Computed values

r²SCAN gives the (103) facet of CuSnIrS₄ (Imma, #74) (outermost layer Cu, subsurface 2 S and, on the other side, outermost layer 2 S, subsurface Cu, SnIr₂ and 2 S) an avg. surface energy γ_s of 0.73 J m⁻² and an azimuthally averaged mean surface stress (tensile > 0) of 0.4 N/m.

r²SCAN predicts that the (001) surface of RuAs (Pnma) (ending in As over Ru) has a work function Φ of 5.0 eV.

r²SCAN gives a chemically disordered alloy of Y₅.₃₃₃In₀.₆₆₇WO₁₂ (R-3, #148) an atomic volume of 13 Å3/atom.

HSE06 gives S on the O site (S_O) in Y₃ONS₂ (C2/m, #12) a (+1/+2) level relative to the valence band maximum of 0.23 eV, a (+1/+2) level's depth below the conduction band minimum of 3.00 eV, a (0/+1) level relative to the valence band maximum of 0.51 eV and a (0/+1) level's depth below the conduction band minimum of 2.72 eV.

r2SCAN with HSE06 band edges gives Cl on O's site in La2Si2O7 (P1) (site 1a at 0.64 0.04 0.01) (remark: further charges may be stable) a no. of unpaired electrons for defect charge +1 of 0.00 and a no. of unpaired electrons for defect charge 0 of 1.

DD-RSH-CAM predicts that O on P's site in zinc-blende GaP (F-43m) has a (0/+1) level relative to the valence band maximum of 1.33 eV, a (0/+1) level's depth below the conduction band minimum of 0.99 eV, a (-1/0) level relative to the valence band maximum of 1.75 eV and a (-1/0) level's depth below the conduction band minimum of 0.57 eV. Experiment gives GaP (F-43m) a defect level above the valence band of 1.4515 eV (for O, donor, photoneutralization threshold) and a defect level below the conduction band of 0.9 eV (for O, donor, neutral state).

r²SCAN gives a neutral vacant Sn site (Va_Sn) in K2NiF4-type Sr₂SnO₄ (I4/mmm, #139) (Sn-rich conditions) a formation energy before relaxation of 12.21 eV and a change in total magnetization of 2 Bohr magnetons.

r²SCAN predicts that the (102) facet of chalcopyrite BeSiN₂ (outermost layer BeSiN₂, subsurface BeSiN₂) has a surface energy σ of 2.9 J m⁻².

r2SCAN+rVV10 with HSE06 band edges gives interstitial As in In8As7P (F-43m) a no. of unpaired electrons for defect charge +2 of 1, a no. of unpaired electrons for defect charge +1 of 0.00 and a no. of unpaired electrons for defect charge 0 of 1.

HSE06 gives the Lu self-interstitial (Luᵢ) in Lu₃Ga₅O₁₂ garnet (remark: further charges may be stable) a (+1/+3) level relative to the valence band maximum of 4.03 eV, a (+1/+3) level's depth below the conduction band minimum of 1.17 eV, a (0/+1) level relative to the valence band maximum of 5.18 eV and a (0/+1) level's depth below the conduction band minimum of 0.03 eV.

r²SCAN predicts that a neutral H vacancy in K(IF5)2(HF2) (I4/mcm) (H-rich) has an E_form of 4.0 eV.

r²SCAN predicts that the (001) facet of Ge₇Si₉ (Pm, #6) (outermost layer 4 Ge, subsurface 4 Si) has a work function Φ of 5.0 eV.

HSE06 gives the (101) facet of Hf₂Pt₂InSb (I-42d, #122) (outermost layer HfSb, subsurface Pt, from the bulk band edges) an electron affinity (EA) of 3.2 eV.

r2SCAN with HSE06 band edges predicts that a vacant O site (Va_O) in Rb₂WO₄ (C2/m, #12) (4i site at (0.17, 0, 0.63), under the growth conditions most favorable for the defect) has an E_form at the VBM (q = +2) of -4.94 eV, an E_form at the VBM (q = +1) of -1.23 eV, an E_form at the VBM (q = 0) of 1.15 eV, an E_form at the VBM (q = -1) of 7.42 eV, an E_form at the VBM (q = -2) of 13.55 eV and an E_form at the VBM (q = -3) of 20.08 eV.

r2SCAN with HSE06 band edges predicts that Pr on Mg's site in clinoenstatite (MgSiO3) (P21/c) (site 4e at 0.24 0.01 0.46) has a free-to-bound emission linewidth at 300 K (hole capture in charge state 0) of 0.68 eV.

r2SCAN with HSE06 band edges predicts that F on O's site in ScAlTeO6 (P-31c) (remark: further charges may be stable) has a no-phonon line energy for hole trapping by the defect in charge state -1 of 3.51 eV, a lattice relaxation energy for hole capture by the -1 charge state of 1.19 eV, an average phonon energy ⟨ħω⟩ for hole trapping at a defect of charge -1 of 69 meV, a lower bound to the Huang-Rhys S factor for hole capture at a centre in charge state -1 of 17.2, a classical activation barrier to radiationless hole capture at a centre of charge -1 of 1.13 eV and an E_em (radiative h⁺ capture, initial charge -1) of 2.32 eV.

r2SCAN+rVV10 with HSE06 band edges predicts that S on the Sn site (S_Sn) in Pt₂SnS₆ (C2/m, #12) (remark: further charges may be stable) has a ZPL position for electron capture by a center of charge +1 of 1.51 eV, a reorganization energy for electron capture by the q = +1 defect of 0.15 eV, a mean phonon energy ħω for electron capture at q = +1 of 32 meV, a Huang–Rhys factor S (lower bound, electron capture, q = +1) of 4.6, a classical NMP barrier (e⁻ capture, initial charge state +1) of 3.07 eV and a free-to-bound emission peak (radiative electron capture, initial q = +1) of 1.36 eV.

r2SCAN+rVV10 with HSE06 band edges predicts that a Ba atom occupying a K lattice site (Ba_K) in K₂AgSb (Cmcm, #63) (at the defect's most favorable μ limit) has a defect formation energy at mid-gap of 0.38 eV.

r²SCAN predicts that the (10-11) surface of Sc2Pt4GaAl (P-3m1) (ending in Al over Sc) has a work function Φ of 3.6 eV.

r2SCAN+rVV10 with HSE06 band edges predicts that a N atom occupying a Se lattice site (N_Se) in Cd₂TeSe (P-4m2, #115) has a (-1/0) level relative to the valence band maximum of 0.06 eV and a (-1/0) level's depth below the conduction band minimum of 1.29 eV.

HSE06 gives the (110) facet of β-Mn₂V₂O₇ (C2/m, #12) (outermost layer O, subsurface O and Mn, from the bulk band edges) an E_vac − E_VBM of 6.7 eV. In experiments on Mn2V2O7 (phase not stated), the ionisation energy is 5.5 eV (n-type film, UPS).

CCSD(T) embedded in RPA+ predicts that Ge migration by the interstitial mechanism in ZnS (zinc-blende, charge 0) (remark: this method missed its lab check) has a ΔE_m for three-dimensional migration of 0.62 eV.

r²SCAN predicts that one platinum and one zirconium atom with their lattice sites swapped in Zr₃Pt₄ (R-3, #148) (charge: 0) has a formation energy of a close antisite pair of 2.02 eV.

r2SCAN+rVV10 gives the (0001) facet of Cs₃Nb₂Br₉ (P6₃/mmc, #194) (outermost layer Cs, subsurface 3 Br, from the bulk band edges) an electron affinity (EA) of 3.7 eV.